{"formula": "aqueous [C2H8AlO8]⁺ (SMILES O=C1[O][Al+:1](<-[OH2])(<-[OH2])(<-[OH2])(<-[OH2:2])[O]C1=O, between its mapped atoms)", "case": "before any attack", "xc": "B3LYP-D4/C-PCM", "distance between the central Al and the leaving O [Å]": 1.908}
{"formula": "niobium monocarbide (NbC)", "sg": "Fm-3m", "case": "Mo impurity, rich limits set by the pure elements or spontaneous vacancies, ignoring other compounds", "xc": "optB86b-vdW on r2SCAN geometries", "remark": "not checked against measurements; this route is in doubt", "equilibrium Ea for interstitial diffusion from the ground-state site, Nb-rich [eV]": 9.36, "equilibrium Ea for interstitial diffusion from the ground-state site, C-rich [eV]": 9.48}
{"formula": "clean p(2×2)-reconstructed Si(100) surface with asymmetric dimers", "case": "gain peak (mostly the symmetric C-H stretch of CH3 bonded to N) in the infrared difference spectrum (after less before, reacting groups only, field normal to the surface, 20 cm-1 line width) of the step SiMe3(NMe2) → SiMe3* + NMe2*, 1.2 nm² cell", "xc": "r2SCAN+rVV10", "remark": "the product may have lower forms", "harmonic vibrational wavenumber ν̃ [cm-1]": 2954}
{"formula": "zincblende gallium arsenide", "case": "Ga vacancy defect, charge -2, spin 1/2, about C3v symmetry", "xc": "r2SCAN on HSE06 geometries", "remark": "sensitive to the k-mesh", "total spin-up minus spin-down population of the As atoms [electrons]": 0.87, "total spin-up minus spin-down population of the Ga atoms [electrons]": 0.13}
{"formula": "α-cristobalite SiO2(101) with 2.4 OSiMe3 and 2.4 OH per nm²", "case": "surface C atom (bonded to 3 H, and to F of the adsorbate; 0.9 Å below the adsorbate-free surface's top heavy atom) beside reacted F2 (split into F (on Si) and CH3F (with CH3 from the slab, with no bond to the surface)), coverage 0.61 per nm²", "xc": "r2SCAN ΔSCF on r2SCAN+rVV10 geometries", "remark": "its lab check passed, but had no case like this; one of several forms of this termination; other products may be lower", "binding energy Eb of the carbon 1s level with respect to the vacuum level of the surface without adsorbates (calibrated to one measured line) [eV]": 292.11}
{"formula": "2H-molybdenum disulphide", "case": "Ta interstitial", "xc": "DD-RSH-CAM", "remark": "a lower state may be missing; spin-orbit coupling matters here, and is left out; a less sure level; less sure for a partly filled d or f shell; a charge may not be stable; this method missed its lab check", "transition level ε(3+/2+) measured from the VBM [eV]": 0.13, "transition level ε(3+/2+) measured down from the CBM [eV]": 1.33, "transition level ε(2+/+) measured from the VBM [eV]": 1.03, "transition level ε(2+/+) measured down from the CBM [eV]": 0.44, "transition level ε(+/0) measured from the VBM [eV]": 1.12, "donor ionization energy (+/0) [eV]": 0.35}
{"formula": "CH3CHC(a) → CH2CHC(a) + H(a) on the Co(0001) facet", "xc": "harmonic transition-state theory on r2SCAN+rVV10//rev-vdW-DF2", "remark": "the same calculation in rev-vdW-DF2 missed its lab check on barriers", "log10 of the rate constant of the forward reaction in s⁻¹ at 200 °C": 3.6, "log10 of the rate constant of the forward reaction in s⁻¹ at 300 °C": 5.1, "log10 of the rate constant of the forward reaction in s⁻¹ at 400 °C": 6.3, "log₁₀(k_−1/s⁻¹), reverse step, per site with θ = 1 for each reacting adsorbate, T = 300 °C": 3.5}
{"formula": "a-Si3N4 slab terminated by NH2 (4.3 nm⁻²) and NH (4.3 nm⁻²)", "case": "reaction Mo(CO)6 → MoC6O6(NH2)* (in which the surface's Si-N bond parts, with what it took from the surface in brackets) at a full inhibitor layer of methanesulfonic acid (bound by MeSO3H + NH2* → CH3SO3* + NH3; 3.4 per nm²), 1.16 nm² cell", "xc": "ωB97M-V//r2SCAN+rVV10", "remark": "not checked against measurements; its edge-sharing tetrahedra may be unusually reactive; one patch of a glass that a learned potential made; the slab has a lower form", "reaction energy to the adsorbed products, relative to the separated reactants [eV]": 0.32}
{"formula": "monoclinic P21/c HfO2", "case": "clamped to the polar phase's (011) plane at 0% biaxial strain, in its own lowest orientation", "xc": "r²SCAN", "remark": "not checked against measurements", "min(apc, bpc, cpc) [Å]": 5.092, "intermediate pseudocubic lattice parameter [Å]": 5.247, "longest pseudocubic axis [Å]": 5.402}
{"formula": "one Fe atom on suspended single-layer 1T-TiS2 with a closest-spaced pair of V_S, one per face", "case": "where it lands, in a periodic sheet of 46 atoms", "xc": "r2SCAN+rVV10", "work function on the adatom side of the sheet [eV]": 5.17}
{"formula": "the reaction Ru(OH)* → Ru* + OH* on Al-terminated RuAl(100)", "xc": "r2SCAN+rVV10//rev-vdW-DF2", "remark": "this method puts whole depositions too far uphill", "energy change of the surface reaction, each species adsorbed on its own [eV]": -0.44}
{"formula": "copper atom replacing molybdenum in a free-standing 2H-MoTe2 monolayer", "xc": "dielectric-dependent range-separated hybrid r2SCAN", "q at EF = E_VBM + Eg/2 [e]": 0.00, "q_max (stable charge states) [e]": 1, "minimum stable charge state [e]": -2}
{"formula": "interstitial O in amorphous In-Ga-Zn oxide (In:Ga:Zn = 1:4:1)", "case": "at a site where it rests at charge 0 as a peroxide ion, with O bonded to Ga at 1.90 Å, Zn at 2.00 Å, and O bonded to Ga at 2.00 Å, Ga at 2.18 Å, Fermi level at the conduction band minimum, against ½O2", "xc": "r²SCAN", "remark": "a learned potential made the glass; not checked against measurements, and a related check on crystals missed; a single hole may be bound too weakly; one site in one model", "defect formation energy, q = -1 [eV]": -0.58}
{"formula": "Sr-doped polar orthorhombic HfO2 (Pca2₁) with Sr on 3.12% of cation sites and charge-compensating vacancies on 1.56% of O sites", "case": "(111) film at +3% biaxial strain, one quasi-random Hf31SrO63 cell, uniform polarization reversal with the polar and spacer layers swapping roles", "xc": "HSE06 on r2SCAN+rVV10 geometries", "computed energy band gap (at the transition state) [eV]": 5.47}
{"formula": "bare TiN(100) slab", "case": "reaction HfCl4 → HfCl4* (between the inhibitors) at a full inhibitor layer of acetylacetone (enol) (bound by Hacac → C5H7O2* + ½ H2; 3.4 per nm²), less one molecule per cell,, 1.78 nm² cell", "xc": "rev-vdW-DF2//r2SCAN+rVV10", "remark": "not checked against measurements; the top may be a constrained point on the way into the layer", "transition-state energy referenced to the reactants at infinite separation [eV]": -0.64}
{"formula": "bond cleavage in Ta(CH3)3Cl2* yielding Ta(CH2)(CH3)2Cl2* + H* on ε-TaN(10-11) terminated by N atoms", "xc": "rev-vdW-DF2", "remark": "it probably has a faster way to split", "breaking C-H bond distance at the TS [Å]": 1.59, "magnitude of the imaginary vibrational wavenumber at the saddle point, slab kept rigid [cm-1]": 1107, "net Bader charge of the adsorbate at the transition state [e]": -1.00, "ZPVE correction to the forward barrier height [eV]": -0.13}
{"formula": "gas-phase fragmentation [BClI2]⁺ (rearranged structure) → Cl⁺ + BI2", "xc": "ωB97M-V//ωB97X-D3(BJ)", "remark": "not checked against measurements", "ΔE_diss(0 K) [eV]": 8.67}
{"formula": "chlorine vacancy in free-standing single-layer BiOCl", "xc": "dielectric-dependent range-separated hybrid r2SCAN", "remark": "one charge is never the lowest in HSE06 (negative U); such values missed their lab check", "transition level ε(+/0) measured from the VBM [eV]": 4.12, "donor ionization energy (+/0) [eV]": 0.81, "ε(+1/0) vs. vacuum [eV]": -4.69, "acceptor ionization energy (0/−) [eV]": 3.84, "transition level ε(0/−) measured down from the CBM [eV]": 1.09, "ε(0/-1) vs. vacuum [eV]": -4.96}
{"formula": "oxygen vacancy in 2:3:1 amorphous In-Ga-Zn oxide (In:Ga:Zn cation ratio)", "xc": "HISS", "remark": "a learned potential made the glass; not checked against measurements", "site-to-site standard deviation of the minimum single-hop vacancy migration barrier, q = +2 [eV]": 0.52}
{"formula": "dissociative attachment of a free electron to CFBr (gas phase, products CBr⁻ and F)", "xc": "CCSD(T)//ωB97X-D3(BJ)", "remark": "not checked against measurements", "thermochemical reaction threshold ΔE(0 K) [eV]": 3.48}
{"formula": "SiH3(NMe2) adsorbed on bare MgO(100)", "case": "coverage 0.71 per nm², intact", "xc": "r2SCAN+rVV10", "E_def,surf [eV]": 0.48, "energy cost of distorting the adsorbate from its free geometry to its adsorbed geometry [eV]": 2.34, "adsorbate-surface interaction energy E_int at the adsorbed geometry [eV]": -4.05, "nonlocal dispersion component of E_ads [eV]": -0.38}
{"formula": "SiH3SiH2SiH2 on Si-terminated CoSi2(111) with 6.3 preadsorbed CH2CHCH2 per nm²", "case": "1.12 nm² cell", "xc": "RPBE//rev-vdW-DF2", "remark": "the same calculation in rev-vdW-DF2 missed its lab check on clean surfaces; the surface itself rearranges; the layer rearranges into a higher form than its reference, and a lower one may exist; an adsorbed state may be short-lived; the search may have missed a lower arrangement of the layer", "formation energy relative to SiH4(g) and H2(g) [eV]": 2.47}
{"formula": "nickel monosilicide (NiSi)", "sg": "Pnma", "case": "free-standing (001) slab, 0.84 nm thick,, 12 atomic layers, both faces Si-terminated and cut 0.59 Å above the next Ni layer, with 5.9 O atoms/nm² adsorbed in an ordered layer on the top face, 300 K, current along [010]", "xc": "PBEsol on rescaled r2SCAN geometries", "remark": "not checked against measurements; for the clean film: a slightly lower magnetic state may exist", "ballistic conductance normalised by that of the bare film for the same transport direction": 0.824}
{"formula": "CH3C(C)CH* + O* → CH3C(C)C* + OH* on Ru(0001)", "xc": "harmonic transition-state theory on optB88-vdW//rev-vdW-DF2", "remark": "the same calculation in rev-vdW-DF2 missed its lab check on barriers", "200 °C forward rate constant per site at unit coverages, log10(k/s⁻¹)": -4.6, "300 °C forward rate constant per site at unit coverages, log10(k/s⁻¹)": -1.5, "400 °C forward rate constant per site at unit coverages, log10(k/s⁻¹)": 0.8, "log₁₀(k_−1/s⁻¹), reverse step, per site with θ = 1 for each reacting adsorbate, T = 300 °C": 5.4}
{"formula": "the aqueous oxidation of the Si-Ge bond of SiH(GeH3)2-GeH3 (a cluster model of SiGe) by HO2⁻", "case": "3 further explicit waters, etchant at 1 mol/L, multistep oxidation", "xc": "PBE0-D3(BJ)/SMD//B3LYP-D4", "remark": "this method missed its lab check", "free energy of the pre-reaction complex with respect to the isolated reactants at 25 °C [kJ mol⁻¹]": 22.2, "ΔG_TS1 relative to the sum of the isolated reactants (Si–O bond making, T = 25 °C) [kJ mol⁻¹]": 41.2, "ΔG(INT) vs. separated reactants (adduct, 25 °C) [kJ mol⁻¹]": 23.4, "Gibbs free energy of TS2 (Ge–O bond formation, Si–Ge and O–O bond cleavage) relative to the separated reactants at 25 °C [kJ mol⁻¹]": 53.8, "ΔG(separated reactants → product complex) at 25 °C [kJ mol⁻¹]": -389.1}
{"formula": "pseudomorphic Ni on bare MgO(100)", "xc": "rev-vdW-DF2", "remark": "the same calculation in r2SCAN+rVV10 missed its lab check on wetting; the program warned about an electronic state", "average energy per atom to desorb the whole first monolayer as free atoms [eV]": 2.78}
{"formula": "rhodium metal (Rh)", "sg": "Fm-3m", "case": "Rh-vacancy-assisted migration of Rh-site Zn, path: the lowest for long-range travel", "xc": "r²SCAN", "migration barrier [eV]": 1.68}
{"formula": "rutile cell of 8 TiO2 formula units with 2 Ti replaced with La and 1 O atom removed", "case": "lowest arrangement found, (001) film at 0% biaxial strain, space group P1, the ideal rutile cell's axes a ≤ b, single domain at 0 K and fixed strain", "xc": "r2SCAN+rVV10 with PBEsol's Born charges and ε∞", "remark": "this method missed its lab check; the rutile cell is partly reconstructed; undoped rutile TiO2 comes out much too soft", "average total (electronic + ionic) dielectric constant": 23.8, "static relative permittivity along the film normal": 25.0, "static k-value in the a direction": 22.7, "εb(0)": 23.4, "c-axis static dielectric constant": 25.2}
{"formula": "tetragonal zirconium dioxide", "case": "Sr substituting for Zr", "xc": "r²SCAN", "Q_Bader(Sr), q = 0 [e]": 1.60, "Q_Bader(Sr), q = -2 [e]": 1.57}
{"formula": "gas-phase dissociative ionization e⁻ + GaCl3(thf) → GaCl2(thf)⁺ + Cl + 2 e⁻", "case": "thf: tetrahydrofuran", "xc": "PBE0-D3(BJ)//ωB97X-D3(BJ)", "remark": "not checked against measurements", "thermochemical reaction threshold ΔE(0 K) [eV]": 10.75}
{"formula": "organosilicate glass (SiCOH) with one methyl group to each Si (modelled as Si22C22O33H66)", "case": "reaction Si-O + HBr → Si-Br + H-O of one molecule with one Si-O bond, at one 1.65 Å bond picked for a low product, with the attacked Si bonded to 3 O and 1 C, and the leaving O to 2 Si at an angle of 128° to the bond, before the molecule comes", "xc": "r2SCAN+rVV10", "remark": "the glass is a bond-switching model", "Bader charge on the attacked Si atom [e]": 3.14, "net atomic charge of the leaving O from Bader analysis [e]": -1.64}
{"formula": "HF on the Si-terminated IrSi(011) surface (axes b < a < c)", "xc": "r2SCAN+rVV10//rev-vdW-DF2", "remark": "the same calculation in rev-vdW-DF2 missed its lab check", "adsorption energy E_ads (negative = bound) [eV]": -0.39}